Simulation summary

Zn2CdHgS4 in P-42m / DFT-PBE / calculated density: 5.138 g/cc / nearest-neighbor distance averaged over all atoms: 2.424 angstrom / unit-cell edge length a: 5.658 angstrom / lattice parameter c: 5.774 angstrom / mean Hg–neighbor distance (4 nearest neighbors): 2.578 angstrom / mean Zn–neighbor distance (4 nearest neighbors): 2.378 angstrom
Ca2Pb3SnSb2 in P-4m2 / DFT-PBE / calculated density: 7.556 g/cc / nearest-neighbor distance averaged over all atoms: 3.422 angstrom / unit-cell edge length a: 4.950 angstrom / lattice parameter c: 9.543 angstrom / mean Sn–neighbor distance (12 nearest neighbors): 3.442 angstrom / mean Sb–neighbor distance (12 nearest neighbors): 3.459 angstrom